| formula | symmetry | method | MLIP-predicted thermal pressure coefficient αK_T at 300 K [MPa/K] |
|---|---|---|---|
| Ca2PdAg2Zn4 | C2/m | PET-OMat | 4.04 |
| Ti4CO2N | R-3m | PET-OMat | 5.11 |
| LiCuIn2S4 | I-4 | PET-OMAD | 1.17 |
| Mg2Si | Fm-3m | PET-OMAD | 2.51 |